Calculated properties

Compound, Space group, Theory, Result
Na2HgSe2, #139, r²SCAN+rVV10, mean Bader charge (Na) 0.85 e; mean Bader charge (Hg) 0.23 e; mean Bader charge (Se) -0.97 e
copper(II) sulphide, #186, r2SCAN, interband ε2 (3 eV) 2.1; interband ε2 (5 eV) 1.6
V8Mn2Co, #12, r2SCAN, net magnetic moment 0.04 μB per atom
Tb2Au2Sn, #127, r2SCAN, volume 23.5 Å³ per atom
Sc2CoNiGa10, #123, r2SCAN, permittivity at 633 nm (ε1) 4.6; permittivity at 633 nm (ε2) 29
PdAsSe, #198, r2SCAN, states at the Fermi level per eV per atom of its element (Pd 4d) 0.55; states at the Fermi level per eV per atom of its element (As 4s) 0.11; states at the Fermi level per eV per atom of its element (As 4p) 0.27; states at the Fermi level per eV per atom of its element (Se 4p) 0.55
Cs2Nb3F9, #12, r2SCAN, net magnetic moment 0.00 μB per atom
clinopyroxene CaFeGe2O6, -, r²SCAN+U, mean Bader basin volume (Ca) 11.8 Å³; mean Bader basin volume (Fe) 9.4 Å³; mean Bader basin volume (Ge) 7.9 Å³; mean Bader basin volume (O) 14.1 Å³
Ga4SnO8, #12, r2SCAN, "electrons per atom (filled shells, Sn 5p) 0.9; band centre from the valence band top (filled shells, Sn 5p) -3.69 eV; electrons per atom (filled shells, O 2p) 5.0; band centre from the valence band top (filled shells, O 2p) -2.35 eV"
CaLa2ZrO6, R-3, r2SCAN, "electrons per atom (filled shells, La 5d) 1.2; band centre from the valence band top (filled shells, La 5d) -1.98 eV; electrons per atom (filled shells, La 4f) 0.2; band centre from the valence band top (filled shells, La 4f) -1.19 eV; electrons per atom (filled shells, Zr 4d) 1.7; band centre from the valence band top (filled shells, Zr 4d) -2.51 eV"
Ba2LaAl2As4, #12, r²SCAN+rVV10, mean interband ε2 from 800 to 2500 nm 5.2
TaNbNiPd, P4mm, r2SCAN, states at Fermi level with spin-orbit coupling 0.54 per eV per atom
GaPO2S2, #5, r2SCAN, hole mass (along a) 0.92 m_e; hole mass (along b) 1.4 m_e; hole mass (normal to the ab plane) 2.5 m_e
Sc2Rh12P7, #174, r2SCAN, interband ε2 (0.5 eV) 41; interband ε2 (0.75 eV) 29; interband ε2 (1 eV) 23; interband ε2 (1.25 eV) 21; interband ε2 (1.5 eV) 20; interband ε2 (2 eV) 20
TlMgGaF6, #74, r2SCAN, electron density of states mass 3.4 m_e; effective density of conduction states at 300 K 1.6e+20 per cm³; distance to the next conduction band 0.30 eV; hole mass 7.6 m_e; hole density of states mass 17 m_e; effective density of valence states at 300 K 1.7e+21 per cm³
Mg2Zr4Ti, Cmmm, r2SCAN, states at the Fermi level per eV per atom of its element (Zr 4d) 0.85; states at the Fermi level per eV per atom of its element (Ti 3d) 1.08